Calculations on ZrHf₃Sn₂Ba₂O₁₂ [No. 8] with DFT-PBEsol yield a formation energy referenced to the Pmm2 phases of BaSnZr₂O₆ and BaSnHf₂O₆ of 0.392 meV atom⁻¹.

With DFT-PBEsol, we obtain for a neutral Zn vacancy in Na2ZnS2 [Ibam] (30-atom cell, from the pure elements) (remark: doubtful: it includes the strain energy of another functional's geometry) a formation energy E_f of 3.7 eV.

Calculations on MoAs₂ (molybdenum diarsenide) [No. 12] with DFT-r2SCAN yield an electronic density of states near the Fermi level (within about 0.2 eV) of 0.327 states/eV per atom.

Calculations on Si₂CGe [No. 160] with PBE+D3 yield an electronic density of states near the Fermi level (within about 0.4 eV) of 0.210 states/eV per atom.